[RPBE//rev-vdW-DF2] reaction TiCp2(NH)* + H* → TiCp(NH)* + CpH* on N/Ti-terminated TiN(100) (remark: this method puts whole depositions too far uphill): reaction energy for separately adsorbed reactants and products = 0.00 eV
[r²SCAN+rVV10] CuCl(110), ligand transfer Cl* + BBr3 → Br* + BClBr2, which hands Br to a top Cu atom (originally bonded to 3 Cl), 1.60 nm² cell (remark: not checked against measurements; the ligand ends on another atom; the whole slab distorted, so it may not be the real surface): ΔE_r from isolated reactants to desorbed products = -0.09 eV
[RPBE//rev-vdW-DF2] the reaction Ti(N(CH3)2)4* → Ti(N(CH3)2)3* + N(CH3)2* on Si/Ti-terminated C54-TiSi2(131) (axes a < b < c) (remark: this method puts whole depositions too far uphill): reaction energy for separately adsorbed reactants and products = -2.05 eV
[r²SCAN+rVV10//rev-vdW-DF2] the reaction N2H4* → NH2NH* + H* on Mo(321) precovered with 12.6 NH per nm², 1.11 nm² cell (remark: not checked against measurements): reaction energy for separately adsorbed reactants and products = -1.35 eV